First-principles data

Crystal	System	Method	Remark	Result
B1 magnesium oxide	B substitutional on Mg, total magnetic moment 1 μB for q = 0 and 0 μB for q = -1	HISS	a lower electronic state was found; one vibration describes it poorly; such values missed their lab check	Huang Rhys factor (charge 0, from the geometry of charge -1) 39; effective phonon energy (charge 0, along the 0/-1 configuration coordinate) 79 meV; Huang Rhys factor (charge -1, from the geometry of charge 0) 37; effective phonon energy (charge -1, along the 0/-1 configuration coordinate) 50 meV; emission width at 0 K (hole capture at charge -1) 0.57 eV
hydroxylated anatase TiO2(001) with 4.7 terminal OH/nm²	reaction O-H* + TiI4 → O-TiI3* + HI (first ligand exchange), surface supercell of 1.28 nm²	RPBE//r2SCAN+rVV10	not checked against measurements	reaction energy (from the separated reactants to the separated products) 0.52 eV; reaction energy (from the separated reactants to the separated products, at the best site found) 0.41 eV; reaction energy (from the separated reactants to the adsorbed products, before desorption) 0.63 eV; desorption energy of the gaseous product -0.11 eV